Simulation summary

| compound | symmetry | case | theory | average volume per atom [Å^3/atom] |
|---|---|---|---|---|
| As₂AuBa₂Cu | P6̄m2, No. 187 | P = 4 GPa | DFT (PBEsol) | 24.3 |
| SiSn | P6₃/mmc, No. 194 | - | MACE-MPA-0 (machine-learned potential) | 23.1 |